a (110)-oriented Mg2Sc3Cu surface (No. 123) (9.2 Å film) was studied in HSE06, where its calculated band gap equals 0.00 eV.
Within r²SCAN, Y6Li2Cu10Sn3Ge9 (No. 1) (close pair) is found to have a DOS within ~0.4 eV of E_F of 0.304 states/eV per atom and a defect pairing energy (negative when pairing is favourable) of -0.076 eV.